compound	system	functional	remark	transition-state destabilisation relative to the clean surface, both energies referenced to the gas (positive = less stable) [eV]
H2O* dissociation into OH* + H* on the Ru(10-15) surface at an acac coverage of 1.8 nm⁻²	1.69 nm² cell, acac: acetylacetonate	optB88-vdW//rev-vdW-DF2	the same calculation in rev-vdW-DF2 missed its lab check on clean surfaces' barriers; the clean surface's cell may differ in width	0.13
elementary step MoO2F2* + Si* ⟶ MoO2F* + SiF* on Si-precovered Mo(110) at 10.7 Si per nm²	1.12 nm² cell	rev-vdW-DF2	this method missed its lab check on clean surfaces' barriers; the surface itself rearranges	2.32
reaction Ir(C2H4)2(acac)* → Ir(C2H4)2* + acac* on Ir(111) precovered with 11.2 Al per nm²	1.61 nm² cell, acac: acetylacetonate	rev-vdW-DF2	this method missed its lab check on clean surfaces' barriers; the surface itself rearranges; the search may have missed a lower arrangement of the layer; DFT didn't follow the whole path; the clean surface's value is doubtful; it binds differently on the clean surface	-1.28
reaction N2H4* → 2 NH2* on Rh(211) precovered with 1.7 (MeCp) per nm²	1.78 nm² cell	optB88-vdW//rev-vdW-DF2	the same calculation in rev-vdW-DF2 missed its lab check on clean surfaces' barriers; the layer has a lower arrangement that the search missed; the clean surface's cell may differ in width	0.33